Computed values

With r2SCAN+rVV10, we obtain for SO3 (sulfur(VI) oxide) (P21/c) (+2.25% biaxial (001) strain at constant perpendicular cell length) a computed minimum vertical band gap of 6.133 eV.
Calculations on Al5P3Sb2 (R3m) with optB86b-vdW (remark: doubtful: it includes the strain energy of another functional's geometry) yield an E_f of -0.38 eV/atom.
With rVV10, we obtain for HfTiSnS6 (R3) (remark: without LO-TO splitting) a highest-frequency Γ mode without LO–TO splitting of 323 cm-1.
Calculations on In3AlN3As (P3m1) with rMS-RPBEl yield a computed energy gap of 0.00 eV.